triclinic gadolinium yttrium oxide Gd3Y13O24 in P1, (111) surface plane
functional: r2SCAN
surface energy: 1.1 J/m2

trigonal chromium nickel silicide CrNiSi2 in P-3m1
functional: r2SCAN
formation energy: -0.2 eV/atom

rhombohedral arsenic telluride in R3c
functional: HSE06
calculated least direct gap: 1.72 eV
experiment: As2Te3 (monoclinic, C2/m): band gap = 1.0 eV (0 K)

triclinic silver aluminum oxide AgAl3O5 in P-1
functional: r2SCAN
density: 4.99 g/cm³
energy above competing phases: 41 meV/atom
cohesive energy: 5.86 eV/atom